Computed values

compound	system	method	remark	result
unsaturated bond on a Si atom bonded to three O atoms, close to the interface of SiO₂ on Si(001)	3.1 Å into the amorphous SiO2 from interface 1, total charge 0, reaction: Si• + H2 → Si-H + H	r2SCAN meta-GGA	one path at one site in one model; an end point may not be fully relaxed; the same calculation in HSE06 missed its lab check	initial-state energy relative to the isolated neutral dangling bond and gas-phase H₂ -0.04 eV; ΔETS vs. DB⁰ + H₂(g) 0.42 eV; energy of the separated products relative to the separated reactants 0.38 eV
Si DB backed by three C atoms near the interface of SiO₂ with the polar faces of 4H-SiC, interface model 2	0.7 Å into the 4H-SiC from interface 1, the Si face, (0001), of 4H-SiC against SiO2, total charge 0, reaction: Si• + H2 → Si-H + H	HISS	one path at one site in one model; the same calculation in HSE06 missed its lab check	initial-state energy relative to the isolated neutral dangling bond and gas-phase H₂ 0.49 eV; ΔETS vs. DB⁰ + H₂(g) 1.09 eV; EFS relative to neutral DB + H₂(g) 0.99 eV; energy of the separated products relative to the separated reactants 0.69 eV